DFT results

crystal	system	theory	remark	dopant solution energy (H$_2$O and hexagonal La$_2$O$_3$ consumed, monoclinic ZrO$_2$ formed) [eV per La]	unsigned change in vacuum-level step relative to the undoped film [eV]
substrate-free ZrO$_2$ film with a thickness of 6 cation layers, cut parallel to the (010) plane of the polar Pca21 crystal	polar axis c, 2×1 cell, bare, doped with 1 La for Zr and 1 interstitial H per 54 Å² cell, dopants in the middle layers	r2SCAN on r2SCAN+rVV10 geometries	not checked against measurements; the doped film is only metastable	-0.414	0.56